Simulation summary

beryllium oxide (F-43m, no. 216)
functional: r2SCAN
electronic permittivity: 2.96
ionic permittivity: 3.90
refractive index: 1.72
birefringence: 0.000
reflectance below the gap: 0.070
electronic polarisability: 1.29 Å³ per formula unit
lab value: BeO (P63mc): refractive index 1.724 (at 589 nm); BeO (bromellite, P63mc): size of the birefringence 0.015 (at 589 nm); BeO (wurtzite, P63mc): electronic permittivity 2.95

AsPS3 (Ima2)
functional: HSE06
electronic permittivity: 4.68
refractive index: 2.16
birefringence: 0.517
reflectance below the gap: 0.135
electronic polarisability: 17.9 Å³ per formula unit

CaLaMnSnO6 (P1, no. 1)
functional: r2SCAN+U and HSE06
electronic permittivity: 4.40
ionic permittivity: 15.4
refractive index: 2.10
birefringence: 0.086
reflectance below the gap: 0.125
electronic polarisability: 15.8 Å³ per formula unit

La2YIn3Te6 (C2/m)
functional: r2SCAN and r2SCAN+rVV10
electronic permittivity: 10.1
ionic permittivity: 13.8
refractive index: 3.18
birefringence: 0.169
reflectance below the gap: 0.272
electronic polarisability: 76.3 Å³ per formula unit

CuAuAl2O4 (P-6m2, no. 187)
functional: HSE06
electronic permittivity: 5.81
refractive index: 2.41
birefringence: 0.454
reflectance below the gap: 0.171
electronic polarisability: 12.4 Å³ per formula unit

K5Nb(CN)8 (I-4)
functional: HSE06
electronic permittivity: 2.78
refractive index: 1.67
birefringence: 0.037
reflectance below the gap: 0.063
electronic polarisability: 34.2 Å³ per formula unit

melilite-type Gd2Be2GeO7
functional: HSE06
electronic permittivity: 3.49
refractive index: 1.87
birefringence: 0.042
reflectance below the gap: 0.092
electronic polarisability: 14.6 Å³ per formula unit

Ba2CaAl2P4 (C2/m)
functional: r2SCAN and r2SCAN+rVV10
electronic permittivity: 8.12
ionic permittivity: 7.94
refractive index: 2.85
birefringence: 0.123
reflectance below the gap: 0.231
electronic polarisability: 37.5 Å³ per formula unit

SrCaMn2O6 (I-42m, no. 121)
functional: r2SCAN+U and PBEsol+U
remark: has imaginary modes
electronic permittivity: 10.2
refractive index: 3.19
birefringence: 0.050
reflectance below the gap: 0.273
electronic polarisability: 19.2 Å³ per formula unit
highest polar longitudinal frequency: 702 cm-1

Ca3CrN3 (Cmcm)
functional: r2SCAN and HSE06
electronic permittivity: 6.52
ionic permittivity: 12.6
refractive index: 2.55
birefringence: 0.320
reflectance below the gap: 0.191
electronic polarisability: 16.7 Å³ per formula unit

corundum-type Mg4Ta2O9
functional: HSE06
electronic permittivity: 3.47
refractive index: 1.86
birefringence: 0.020
reflectance below the gap: 0.091
electronic polarisability: 17.4 Å³ per formula unit

β-strontium cyanamide (R-3m, no. 166)
functional: r2SCAN
electronic permittivity: 3.02
ionic permittivity: 4.28
refractive index: 1.74
birefringence: 0.409
reflectance below the gap: 0.072
electronic polarisability: 6.60 Å³ per formula unit

Eu2Si5N8 (Pmn21, no. 31)
functional: HSE06
electronic permittivity: 4.58
refractive index: 2.14
birefringence: 0.027
reflectance below the gap: 0.132
electronic polarisability: 23.5 Å³ per formula unit

C12H8AgF6N6P (P-1, no. 2)
functional: HSE06
electronic permittivity: 3.04
refractive index: 1.74
birefringence: 0.555
reflectance below the gap: 0.074
electronic polarisability: 35.3 Å³ per formula unit

BiMnVO5 (P-1, no. 2)
functional: HSE06
electronic permittivity: 4.52
refractive index: 2.13
birefringence: 0.166
reflectance below the gap: 0.130
electronic polarisability: 14.6 Å³ per formula unit

cubic perovskite RbVF3
functional: r2SCAN+U and HSE06
electronic permittivity: 2.35
ionic permittivity: 3.19
refractive index: 1.53
birefringence: 0.000
reflectance below the gap: 0.044
electronic polarisability: 5.43 Å³ per formula unit

Ba2Nd2Fe4O11 (Cmmm, no. 65)
functional: HSE06
electronic permittivity: 5.11
refractive index: 2.26
birefringence: 0.047
reflectance below the gap: 0.150
electronic polarisability: 33.6 Å³ per formula unit

Ba3Ta6Si4O26 (P-62m, no. 189)
functional: r2SCAN
electronic permittivity: 3.83
ionic permittivity: 51.6
refractive index: 1.96
birefringence: 0.138
reflectance below the gap: 0.105
electronic polarisability: 63.3 Å³ per formula unit

Mg6Ge2Si (Immm, no. 71)
functional: r2SCAN
electronic permittivity: 12.9
ionic permittivity: 6.69
refractive index: 3.60
birefringence: 0.004
reflectance below the gap: 0.319
electronic polarisability: 36.8 Å³ per formula unit

Tl2Ti4O9 (C2/m, no. 12)
functional: r2SCAN
remark: has imaginary modes
electronic permittivity: 5.23
ionic permittivity: 32.7
refractive index: 2.29
birefringence: 0.127
reflectance below the gap: 0.153
electronic polarisability: 29.3 Å³ per formula unit

YMoN3 (C2/c, no. 15)
functional: HSE06
electronic permittivity: 6.70
refractive index: 2.59
birefringence: 0.220
reflectance below the gap: 0.196
electronic polarisability: 11.6 Å³ per formula unit

aluminum monotelluride (R3m, no. 160)
functional: HSE06
electronic permittivity: 7.04
refractive index: 2.65
birefringence: 0.355
reflectance below the gap: 0.205
electronic polarisability: 9.98 Å³ per formula unit

calcium hexafluorophosphate (P-4m2, no. 115)
functional: HSE06
electronic permittivity: 1.83
refractive index: 1.35
birefringence: 0.003
reflectance below the gap: 0.022
electronic polarisability: 9.85 Å³ per formula unit

In7IrVO8 (F-43m, no. 216)
functional: r2SCAN+U and HSE06
electronic permittivity: 6.17
ionic permittivity: 11.8
refractive index: 2.48
birefringence: 0.000
reflectance below the gap: 0.181
electronic polarisability: 39.9 Å³ per formula unit

HfNb(PO4)3 (R3c, no. 161)
functional: r2SCAN
electronic permittivity: 3.09
ionic permittivity: 7.15
refractive index: 1.76
birefringence: 0.033
reflectance below the gap: 0.075
electronic polarisability: 24.6 Å³ per formula unit

Ca2Nb2O7 (Fd-3m)
functional: r2SCAN
remark: has imaginary modes
electronic permittivity: 5.10
refractive index: 2.26
birefringence: 0.000
reflectance below the gap: 0.149
electronic polarisability: 19.6 Å³ per formula unit
highest polar longitudinal frequency: 780 cm-1
lab value: Ca2Nb2O7 (phase not stated): refractive index 2.17 (single crystal, greatest principal value)

BaMgO2 (P3121, no. 152)
functional: HSE06
electronic permittivity: 3.25
refractive index: 1.80
birefringence: 0.017
reflectance below the gap: 0.082
electronic polarisability: 6.94 Å³ per formula unit

FeSeS (Pmn21, no. 31)
functional: r2SCAN
electronic permittivity: 16.9
ionic permittivity: 4.31
refractive index: 4.11
birefringence: 0.473
reflectance below the gap: 0.371
electronic polarisability: 9.01 Å³ per formula unit

InGa3N4 (P3m1, no. 156)
functional: r2SCAN
electronic permittivity: 6.13
ionic permittivity: 4.80
refractive index: 2.48
birefringence: 0.055
reflectance below the gap: 0.180
electronic polarisability: 14.9 Å³ per formula unit

K4CuV5O15Cl (P4, no. 75)
functional: r2SCAN and HSE06
electronic permittivity: 3.23
ionic permittivity: 6.60
refractive index: 1.80
birefringence: 0.229
reflectance below the gap: 0.081
electronic polarisability: 43.5 Å³ per formula unit

lithium nickel fluorosulfate (P-1, no. 2)
functional: r2SCAN+U and HSE06
electronic permittivity: 2.58
ionic permittivity: 4.01
refractive index: 1.61
birefringence: 0.038
reflectance below the gap: 0.054
electronic polarisability: 7.12 Å³ per formula unit

Ba3PdAl10O20 (C2/m, no. 12)
functional: r2SCAN
electronic permittivity: 3.29
ionic permittivity: 6.70
refractive index: 1.81
birefringence: 0.063
reflectance below the gap: 0.084
electronic polarisability: 43.7 Å³ per formula unit